First-principles data

| Crystal | Case | Functional | Remark | Result |
|---|---|---|---|---|
| OH + H on Ge(100)-(2×1), one each per dimer, OH same-side along the row | recoil ejection of GeH from the surface, GeH recoiling as a unit along the outward normal, bound to the surface by 3 Ge–Ge bonds, its Ge initially 2.12 Å below the uppermost atom, 1.28 nm² supercell at 0 K | RPBE on r2SCAN geometries | the same calculation in r2SCAN missed its lab check on differences between elements' cohesive energies | frozen-atom removal energy (to take neutral GeH far away with every atom frozen) 4.62 eV |
| amorphous HfO2 slab, bare before 2.5 HF per nm² were added | recoil ejection of OH from the surface, OH recoiling as a unit along the outward normal, bound to the surface by 3 O–Hf bonds, its O initially 1.76 Å below the uppermost atom, 1.19 nm² supercell at 0 K | HSE06 on r2SCAN geometries | not checked against measurements; a learned potential made the glass | frozen-atom removal energy (to take neutral OH far away with every atom frozen) 6.15 eV |
| initially bare TiN(100), then modified (added O: 16.8 per nm²) | recoil ejection of O from the surface, kick along the outward normal to the O atom, which has 2 O-Ti bonds to the surface and lies 3.24 Å below the highest atom, 0.71 nm² cell at 0 K | RPBE on r2SCAN geometries | not checked against measurements | frozen-atom removal energy (to take neutral O far away with every atom frozen) 8.07 eV |
| α-quartz SiO2(0001) with 9.7 geminal silanols per nm², then modified (OH replaced by Cl: 0.7 per nm²) | recoil ejection of SiCl(OH) from the surface, kick along the outward normal to the group SiCl(OH) as a whole, which has 2 Si-O bonds to the surface and whose Si lies 1.60 Å below the highest atom, 1.44 nm² cell at 0 K | HSE06 on r2SCAN geometries | not checked against measurements | frozen-atom removal energy (to take neutral SiCl(OH) far away with every atom frozen) 10.71 eV |
| (0001) surface of β-Si3N4 bearing 6.0 Si-H and 6.0 NH per nm² | recoil ejection of SiH from the surface, SiH recoiling as a unit along the outward normal, bound to the surface by 3 Si–N bonds, its Si initially 1.16 Å below the uppermost atom, 1.50 nm² supercell at 0 K | HSE06 on r2SCAN geometries | not checked against measurements | frozen-atom removal energy (to take neutral SiH far away with every atom frozen) 13.46 eV |
| initially bare Mo(100), then modified (added N: 5.1 per nm²) | recoil ejection of Mo from the surface, kick along the outward normal to the Mo atom, which has 9 Mo-Mo and 2 Mo-N bonds to the surface and lies 0.44 Å below the highest atom, 0.79 nm² cell at 0 K | RPBE on r2SCAN geometries | the same calculation in r2SCAN missed its lab check on differences between elements' cohesive energies | frozen-atom removal energy (to take neutral Mo far away with every atom frozen) 7.31 eV |
| OH-terminated a-InGaZnO4, reconstructed, then dosed with HCl at 1.7 nm⁻² | recoil ejection of GaCl from the surface, GaCl recoiling as a unit along the outward normal, bound to the surface by 3 Ga–O bonds, its Ga initially 1.71 Å below the uppermost atom, 1.16 nm² supercell at 0 K | r2SCAN | not checked against measurements; a learned potential made the glass | frozen-atom removal energy (to take neutral GaCl far away with every atom frozen) 8.54 eV |
| H-saturated Si(110) (one H per surface Si) after addition of 4.8 H/nm² | recoil ejection of H from the surface, topmost H, bonded to 1 surface Si atom, initial velocity along the outward normal, 1.25 nm² supercell, T = 0 K | r2SCAN | this method missed its lab check on differences between elements' cohesive energies | frozen-atom removal energy (to take neutral H far away with every atom frozen) 3.81 eV |
| OH/H-terminated GaN(10-10) surface, with one OH atop every topmost Ga and one H atop every topmost N | recoil ejection of Ga(OH) from the surface, Ga(OH) recoiling as a unit along the outward normal, bound to the surface by 3 Ga–N bonds, its Ga initially 2.15 Å below the uppermost atom, 0.99 nm² supercell at 0 K | PBEsol on r2SCAN geometries | not checked against measurements | frozen-atom removal energy (to take neutral Ga(OH) far away with every atom frozen) 7.39 eV |
| H-terminated Si0.5Ge0.5(100)-(2×1), one H per dimer atom, with F replacing H at 6.5 nm⁻² | recoil ejection of Si from the surface, kick along the outward normal to the Si atom and not to its ligands, which has 3 Si-F and 1 Si-Ge bonds to the surface or its ligands and lies 0.98 Å below the highest atom, 1.22 nm² cell at 0 K | RPBE on r2SCAN geometries | not checked against measurements | frozen-atom removal energy (to take neutral Si far away with every atom frozen) 16.21 eV |
| rearranged form of amorphous Al2O3 with OH, then modified (added HF: 3.6 per nm²) | recoil ejection of AlF from the surface, kick along the outward normal to the group AlF as a whole with ligands that it shared with its neighbours, which has 5 Al-O and 1 F-Al bonds to the surface and whose Al lies 3.63 Å below the highest atom, 1.11 nm² cell at 0 K | PBEsol on r2SCAN geometries | not checked against measurements; a learned potential made the glass | frozen-atom removal energy (to take neutral AlF far away with every atom frozen) 13.32 eV |
| initially bare Cu(100), then modified (added Cl: 7.9 per nm²) | recoil ejection of Cu from the surface, kick along the outward normal to the Cu atom, which has 8 Cu-Cu and 2 Cu-Cl bonds to the surface and lies 1.66 Å below the highest atom, 1.01 nm² cell at 0 K | RPBE on r2SCAN geometries | the same calculation in r2SCAN missed its lab check on differences between elements' cohesive energies | frozen-atom removal energy (to take neutral Cu far away with every atom frozen) 3.01 eV |
| (110)-oriented aluminum with 6.7 × 10¹⁴ bromine atoms/cm² added to its bare surface | recoil ejection of Al from the surface, surface-normal outward recoil, Al with 7 Al-Al / 2 Al-Br bonds to the surface, 2.24 Å below the topmost atom, lateral cell 0.90 nm², 0 K | r2SCAN+rVV10 on r2SCAN geometries | the same calculation in r2SCAN missed its lab check on differences between elements' cohesive energies | frozen-atom removal energy (to take neutral Al far away with every atom frozen) 4.34 eV |
| bare MgO(100) modified by 2:1 F-for-O replacement (2.8/nm²) | recoil ejection of MgF from the surface, kick along the outward normal to the group MgF as a whole with ligands that it shared with its neighbours, which has 3 Mg-F and 1 F-Mg bonds to the surface and whose Mg is outermost, 1.41 nm² cell at 0 K | HSE06 on r2SCAN geometries | not checked against measurements | frozen-atom removal energy (to take neutral MgF far away with every atom frozen) 11.11 eV |
| bare bixbyite In2O3(111) | recoil ejection of O from the surface, θ = 25° from the outward normal, φ random over open azimuths, highest atom O with 3 O-In surface bonds, 1.78 nm² cell, T = 0 K | r2SCAN | not checked against measurements; not converged with the k-mesh | frozen-atom removal energy (to take neutral O far away with every atom frozen) 5.96 eV |
| bare AlN(10-10) | recoil ejection of Al from the surface, kick 25° from the outward normal at a random open azimuth to the Al atom, which has 3 Al-N bonds to the surface and lies 0.21 Å below the highest atom, 0.93 nm² cell at 0 K | r2SCAN+rVV10 on r2SCAN geometries | not checked against measurements | frozen-atom removal energy (to take neutral Al far away with every atom frozen) 11.90 eV |
| (0001)-oriented ruthenium with 5.3 × 10¹⁴ chlorine atoms/cm² added to its bare surface | recoil ejection of RuCl from the surface, kick along the outward normal to the group fragment of 1 Ru and 1 Cl as a whole with ligands that it shared with its neighbours, which has 9 Ru-Ru and 2 Cl-Ru bonds to the surface and whose Ru lies 1.96 Å below the highest atom, 0.76 nm² cell at 0 K | r2SCAN | this method missed its lab check on differences between elements' cohesive energies | frozen-atom removal energy (to take neutral fragment of 1 Ru and 1 Cl far away with every atom frozen) 8.47 eV |
| (110)-oriented tungsten with 4.7 × 10¹⁴ chlorine atoms/cm² added to its bare surface | recoil ejection of W from the surface, surface-normal outward recoil, W with 10 W-W / 2 W-Cl bonds to the surface, 1.83 Å below the topmost atom, lateral cell 0.85 nm², 0 K | r2SCAN | this method missed its lab check on differences between elements' cohesive energies; the free atom's calculated spin isn't the real one's | frozen-atom removal energy (to take neutral W far away with every atom frozen) 9.29 eV |
| bare anatase TiO2(001) | recoil ejection of O from the surface, kick along the outward normal to the O atom, which has 2 O-Ti bonds to the surface and lies 0.01 Å below the highest atom, 1.28 nm² cell at 0 K | RPBE on r2SCAN geometries | not checked against measurements | frozen-atom removal energy (to take neutral O far away with every atom frozen) 8.22 eV |